Computed values

| Compound | Space group | System | Functional | Calculated band gap [eV] | expt. |
|---|---|---|---|---|---|
| PbO2 (lead(IV) oxide) | I4/m | -1.5% uniaxial strain along [110] | r2SCAN | 0.70 | unstrained PbO2 (β, P42/mnm): optical gap 1.7 eV |
| Hf2TiSe3Te3 | P3m1 | at 1.5 GPa | rVV10 | 0.00 | - |
| ZnSnF6 (zinc hexafluorostannate) | R-3 | -1.5% biaxial strain in the (0001) plane | HSE06 | 6.38 | - |
| Cs4H2ClBr | P2/m | at 6 GPa | HSE06 | 3.89 | - |
| Na2HgBr4 | Cmmm | - | Hartree-Fock | 9.65 | - |
| cubic double perovskite strontium aluminum tantalate | - | - | DD-r2SCANH | 6.12 | - |
| CdHgZn2Se4 | Cm | +1% uniaxial strain along [100] | HLE17 | 1.13 | - |
| HfSn4S6Se4 | P3m1 | +0.75% biaxial strain in the (0001) plane | r2SCAN+D3(BJ)-ATM | 0.69 | - |